Computed values

Compound	Symmetry	Case	Theory	Remark	Defect formation enthalpy ΔHf [eV]
Ga2B3N5	Cm	V_N^{×} defect (site 2 of 5), 30-atom host supercell, chemical potentials taken from the elemental phases	optB86b-vdW	doubtful: it includes the strain energy of another functional's geometry	2.9
RuCu2O5	C2/m	V_O^{×} defect (1-fold site), 32-atom host supercell, chemical potentials taken from the elemental phases	HSE06	doubtful: it includes the strain energy of another functional's geometry	1.3
Ti2ZnAl	P4/mmm	neutral C interstitial, 32-atom cell, from the pure elements	SevenNet-l3i5 (machine-learned potential)	-	-0.5
Y2ScInN4	Pmm2	V_Y^{×} defect (site 2 of 2), 32-atom host supercell, chemical potentials taken from the elemental phases	r2SCAN+D3(BJ)-ATM	-	9.4
NaPd3Si2	Imm2	V_Si^{×} defect (site 1 of 2), 36-atom host supercell, chemical potentials taken from the elemental phases	r²SCAN	-	2.0
Ca3Zn	Cmcm	Zn_i^{×} defect, Ca-rich case, periodic cell with 24 atoms	WC	doubtful: it includes the strain energy of another functional's geometry	0.3
RuCoNiAl	I-4m2	V_Co^{×} defect, 32-atom host supercell, chemical potentials taken from the elemental phases	r²SCAN	-	1.1
Ag3TaSSe3	R3m	neutral Ag vacancy, 32-atom cell, from the pure elements	GAM	doubtful: it includes the strain energy of another functional's geometry	0.5
Ti6Al2P	P-62m	Al_Ti^{×} defect (14-fold site), 54-atom host supercell, chemical potentials taken from the elemental phases	r²SCAN	-	0.3
BaCu2Sb2	P4/nmm	V_Ba^{×} defect, 30-atom host supercell, chemical potentials taken from the elemental phases	MACE-MPA-0 (machine-learned potential)	-	3.4
Zn3InFeO6	R3m	V_O^{×} defect (site 4 of 6), 33-atom host supercell, chemical potentials taken from the elemental phases	r²SCAN	not the ground state; doubtful: it includes the strain energy of another functional's geometry	4.2
Au6Cu	P4/mmm	C_i^{×} defect, Cu-rich case, periodic cell with 28 atoms	r²SCAN	doubtful	3.7